Calculated properties

1. amorphous SiO$_{2}$ with 4.1 OH/nm², tris(acetylacetonato)ruthenium adsorbed on a full inhibitor layer of acetic acid (bound by AcOH + OH* → C2H3O2* + H2O; 3.4 per nm²), lateral cell area: 1.45 nm²: transition-state theory on optB88-vdW//r²SCAN+rVV10 (remark: not checked against measurements; crowded by its periodic images; one patch of a glass that a learned potential made; the slab has a lower form; with estimated vibrations) Arrhenius desorption activation energy of the intact molecule at 250 °C 1.60 eV, log10 of the rate constant for non-dissociative desorption in s⁻¹ at 150 °C 0.3, log10 of the rate constant for non-dissociative desorption in s⁻¹ at 250 °C 3.9, log10 of the rate constant for non-dissociative desorption in s⁻¹ at 350 °C 6.4
2. clean Ru(0001), bis(cyclopentadienyl)ruthenium adsorbed on a full inhibitor layer of pyridine (bound by pyridine → pyridine*; 2.5 per nm²), less one molecule per cell,, lateral cell area: 1.57 nm²: transition-state theory on optB88-vdW//r²SCAN+rVV10 (remark: not checked against measurements; with estimated vibrations) Arrhenius desorption activation energy of the intact molecule at 250 °C 0.80 eV, log10 of the rate constant for non-dissociative desorption in s⁻¹ at 150 °C 7.8, log10 of the rate constant for non-dissociative desorption in s⁻¹ at 250 °C 9.7, log10 of the rate constant for non-dissociative desorption in s⁻¹ at 350 °C 10.9
3. clean W(110), Mo(C6H6)2 adsorbed on a full inhibitor layer of bis(dimethylamino)dimethylsilane (bound by SiMe2(NMe2)2 → SiC4H12N* + C2H6N*; 1.3 per nm²), less one molecule per cell,, lateral cell area: 1.48 nm²: transition-state theory on r²SCAN+rVV10 (remark: not checked against measurements; a structure isn't fully relaxed; with estimated vibrations) Arrhenius desorption activation energy of the intact molecule at 250 °C 4.41 eV, log10 of the desorption prefactor of the molecularly adsorbed species in s⁻¹ at 250 °C 17.6, log10 of the rate constant for non-dissociative desorption in s⁻¹ at 150 °C -35.0, log10 of the rate constant for non-dissociative desorption in s⁻¹ at 250 °C -24.9, log10 of the rate constant for non-dissociative desorption in s⁻¹ at 350 °C -18.1
4. amorphous Si3N4 with 4.3 NH2 and 4.3 NH per nm², tricarbonyl(2,3-dimethylbutadiene)ruthenium adsorbed on a full inhibitor layer of acetylacetone (enol) (bound by Hacac + NH2* → C5H7O2* + NH3; 3.4 per nm²), less one molecule per cell,, 1.16 nm² cell: transition-state theory on r²SCAN+rVV10 (remark: not checked against measurements; one patch of a glass that a learned potential made; the slab has a lower form; with estimated vibrations) Arrhenius desorption activation energy of the intact molecule at 250 °C 0.67 eV, log10 of the desorption prefactor of the molecularly adsorbed species in s⁻¹ at 250 °C 18.4, log10 of the rate constant for non-dissociative desorption in s⁻¹ at 150 °C 10.5, log10 of the rate constant for non-dissociative desorption in s⁻¹ at 250 °C 12.0, log10 of the rate constant for non-dissociative desorption in s⁻¹ at 350 °C 13.0